Crystal  Case  Functional  Remark  Result
Ru substituting on the Al site at the (211) twin interface in the θ phase CuAl₂  on the most open Al site of the GB, 1 solute/0.74 nm²  DFT-r2SCAN  not checked against measurements  solute segregation energy, referenced to a substitutional site in bulk CuAl₂ (negative values favour segregation) -0.48 eV
Cl substituting for Cu at the metastable form of the coincidence interface of Al-terminated θ-CuAl2(001) with N-terminated WC-type TaN(0001)  one solute atom per 1.08 nm², matched at 3:15 surface cells, rotated by 15°, TaN strained by 0.1% and -3.7%  DFT-r2SCAN  not checked against measurements; an idealized interface, with no sites tried inside the TaN; the clean interface may be only metastable; a lower structure may exist; the solute relaxes over 1 Å off that site  minimum segregation energy over all sites, relative to a substitutional site in bulk CuAl₂ (negative if bound) -2.67 eV
Cl substituting for Cu at the coincidence interface of Al-terminated θ-CuAl2(001) with O-terminated α-quartz SiO2(0001)  solute coverage 1 atom per 1.08 nm², 3:5 coincidence cell, 15° rotation, SiO₂ strained 3.5% and -0.4%  RPBE  not checked against measurements; an idealized interface, with no sites tried inside the SiO2; the partner has distorted; a lower structure may exist; the solute relaxes over 1 Å off that site  minimum segregation energy over all sites, relative to a substitutional site in bulk CuAl₂ (negative if bound) -2.95 eV